Simulation summary

At the r2SCAN+SOC level, holes in Cu2MgSiTe3S [Cm] (remark: The undoped crystal's own electrons and holes change the coefficient by 10 μV/K or more up to 10¹⁸ per cm³ at 900 K, and the second set's often at heavier doping and lower temperature too. Those values hang on the gap, and on giving electrons and holes the same relaxation time. r2SCAN usually makes a gap too narrow. HSE06 gives these bands a gap of 1.62 eV) shows a Seebeck coefficient α for a doping density of 1e+18/cm³ at 900 K of 677 μV K⁻¹, a Seebeck coefficient α for a doping density of 1e+19/cm³ at 900 K of 497 μV K⁻¹, a Seebeck coefficient α for a doping density of 1e+20/cm³ at 900 K of 309 μV K⁻¹ and a Seebeck coefficient α for a doping density of 1e+21/cm³ at 900 K of 154 μV K⁻¹.

At the HSE06+SOC level, hole-type charge carriers in Zr$_{3}$O$_{3}$N$_{2}$ [Cm, #8] shows a Seebeck coefficient α for a doping density of 1e+18/cm³ at 900 K of 760 μV K⁻¹, a Seebeck coefficient α for a doping density of 1e+19/cm³ at 900 K of 562 μV K⁻¹, a Seebeck coefficient α for a doping density of 1e+20/cm³ at 900 K of 363 μV K⁻¹ and a Seebeck coefficient α for a doping density of 1e+21/cm³ at 900 K of 162 μV K⁻¹.

At the HSE06+SOC level, hole-type charge carriers in MgOs$_{3}$B$_{4}$ [Cmcm, #63] shows a Seebeck coefficient α for a doping density of 1e+18/cm³ at 900 K of -3 μV K⁻¹, a Seebeck coefficient α for a doping density of 1e+19/cm³ at 900 K of -4 μV K⁻¹, a Seebeck coefficient α for a doping density of 1e+20/cm³ at 900 K of -4 μV K⁻¹ and a Seebeck coefficient α for a doping density of 1e+21/cm³ at 900 K of -9 μV K⁻¹.

At the r2SCAN+SOC level, CB electrons in RbLi(NH2)2 [Pnma, orthorhombic] shows a Seebeck coefficient α for a doping density of 1e+18/cm³ at 900 K of -546 μV K⁻¹, a Seebeck coefficient α for a doping density of 1e+19/cm³ at 900 K of -350 μV K⁻¹ and a Seebeck coefficient α for a doping density of 1e+20/cm³ at 900 K of -166 μV K⁻¹.

According to r2SCAN+SOC, electrons in HfSnS3 [Pnma] has a Seebeck coefficient α for a doping density of 1e+18/cm³ at 900 K of -682 μV K⁻¹, a Seebeck coefficient α for a doping density of 1e+19/cm³ at 900 K of -490 μV K⁻¹, a Seebeck coefficient α for a doping density of 1e+20/cm³ at 900 K of -292 μV K⁻¹ and a Seebeck coefficient α for a doping density of 1e+21/cm³ at 900 K of -105 μV K⁻¹.

At the HSE06+SOC level, hole-type charge carriers in Cu$_{4}$SiP$_{8}$ [I4$_{1}$/a, #88] shows a Seebeck coefficient α for a doping density of 1e+18/cm³ at 900 K of 733 μV K⁻¹, a Seebeck coefficient α for a doping density of 1e+19/cm³ at 900 K of 535 μV K⁻¹, a Seebeck coefficient α for a doping density of 1e+20/cm³ at 900 K of 337 μV K⁻¹ and a Seebeck coefficient α for a doping density of 1e+21/cm³ at 900 K of 146 μV K⁻¹.

According to HSE06+SOC, free carriers (electrons) in Cu$_{2}$ZnSnTe$_{2}$Se$_{2}$ [Fmm2, #42] has a Seebeck coefficient α for a doping density of 1e+18/cm³ at 900 K of -68 μV K⁻¹, a Seebeck coefficient α for a doping density of 1e+19/cm³ at 900 K of -157 μV K⁻¹ and a Seebeck coefficient α for a doping density of 1e+20/cm³ at 900 K of -123 μV K⁻¹.

According to r2SCAN+SOC, free carriers (electrons) in NbSbF$_{10}$ [P$\bar{1}$, #2] (remark: The electrons are so heavy that they may hop rather than move in bands, which the calculation assumes) has a Seebeck coefficient α for a doping density of 1e+18/cm³ at 900 K of -801 μV K⁻¹, a Seebeck coefficient α for a doping density of 1e+19/cm³ at 900 K of -602 μV K⁻¹, a Seebeck coefficient α for a doping density of 1e+20/cm³ at 900 K of -403 μV K⁻¹ and a Seebeck coefficient α for a doping density of 1e+21/cm³ at 900 K of -198 μV K⁻¹.

At the HSE06+SOC level, electrons in clinoenstatite (MgSiO3) [P21/c] shows a Seebeck coefficient α for a doping density of 1e+18/cm³ at 900 K of -529 μV K⁻¹, a Seebeck coefficient α for a doping density of 1e+19/cm³ at 900 K of -332 μV K⁻¹ and a Seebeck coefficient α for a doping density of 1e+20/cm³ at 900 K of -152 μV K⁻¹.

At the r2SCAN+SOC level, electrons in Ba2Y3Si2O8F5 [Pba2] shows a Seebeck coefficient α for a doping density of 1e+18/cm³ at 900 K of -563 μV K⁻¹, a Seebeck coefficient α for a doping density of 1e+19/cm³ at 900 K of -366 μV K⁻¹, a Seebeck coefficient α for a doping density of 1e+20/cm³ at 900 K of -177 μV K⁻¹ and a Seebeck coefficient α for a doping density of 1e+21/cm³ at 900 K of -31 μV K⁻¹.

According to r2SCAN+SOC, hole-type charge carriers in Ca$_{2}$P$_{2}$S$_{6}$ [P2$_{1}$/c, #14] has a Seebeck coefficient α for a doping density of 1e+18/cm³ at 900 K of 793 μV K⁻¹, a Seebeck coefficient α for a doping density of 1e+19/cm³ at 900 K of 595 μV K⁻¹, a Seebeck coefficient α for a doping density of 1e+20/cm³ at 900 K of 396 μV K⁻¹ and a Seebeck coefficient α for a doping density of 1e+21/cm³ at 900 K of 197 μV K⁻¹.

At the r2SCAN+SOC level, holes in YBr3 [R-3] shows a Seebeck coefficient α for a doping density of 1e+18/cm³ at 900 K of 728 μV K⁻¹, a Seebeck coefficient α for a doping density of 1e+19/cm³ at 900 K of 530 μV K⁻¹, a Seebeck coefficient α for a doping density of 1e+20/cm³ at 900 K of 334 μV K⁻¹ and a Seebeck coefficient α for a doping density of 1e+21/cm³ at 900 K of 154 μV K⁻¹.

According to HSE06+SOC, hole-type charge carriers in La$_{3}$SbO$_{7}$ [Cmcm, #63] has a Seebeck coefficient α for a doping density of 1e+18/cm³ at 900 K of 759 μV K⁻¹, a Seebeck coefficient α for a doping density of 1e+19/cm³ at 900 K of 560 μV K⁻¹, a Seebeck coefficient α for a doping density of 1e+20/cm³ at 900 K of 363 μV K⁻¹ and a Seebeck coefficient α for a doping density of 1e+21/cm³ at 900 K of 171 μV K⁻¹.

According to r2SCAN+SOC, free carriers (electrons) in CuAu-ordered Ga$_{0.5}$Al$_{0.5}$N has a Seebeck coefficient α for a doping density of 1e+18/cm³ at 900 K of -472 μV K⁻¹, a Seebeck coefficient α for a doping density of 1e+19/cm³ at 900 K of -279 μV K⁻¹ and a Seebeck coefficient α for a doping density of 1e+20/cm³ at 900 K of -120 μV K⁻¹.

According to r2SCAN+SOC, free carriers (electrons) in Cu$_{2}$O [Cmcm, #63] (remark: The undoped crystal's own electrons and holes change the coefficient by 10 μV/K or more up to 10¹⁸ per cm³ at 600 K and up to 10¹⁹ at 900 K, and the second set's often at heavier doping and lower temperature too. Those values hang on the gap, and on giving electrons and holes the same relaxation time. r2SCAN usually makes a gap too narrow. HSE06 gives these bands a gap of 1.89 eV) has a Seebeck coefficient α for a doping density of 1e+18/cm³ at 900 K of -112 μV K⁻¹, a Seebeck coefficient α for a doping density of 1e+19/cm³ at 900 K of -324 μV K⁻¹, a Seebeck coefficient α for a doping density of 1e+20/cm³ at 900 K of -275 μV K⁻¹ and a Seebeck coefficient α for a doping density of 1e+21/cm³ at 900 K of -99 μV K⁻¹.

At the r2SCAN+SOC level, free carriers (electrons) in BaYCuTe$_{2}$S [Cmcm, #63] (remark: The undoped crystal's own electrons and holes change the coefficient by 10 μV/K or more up to 10¹⁸ per cm³ at 900 K, and the second set's often at heavier doping and lower temperature too. Those values hang on the gap, and on giving electrons and holes the same relaxation time. r2SCAN usually makes a gap too narrow. HSE06 gives these bands a gap of 1.06 eV) shows a Seebeck coefficient α for a doping density of 1e+18/cm³ at 900 K of -322 μV K⁻¹, a Seebeck coefficient α for a doping density of 1e+19/cm³ at 900 K of -343 μV K⁻¹ and a Seebeck coefficient α for a doping density of 1e+20/cm³ at 900 K of -166 μV K⁻¹.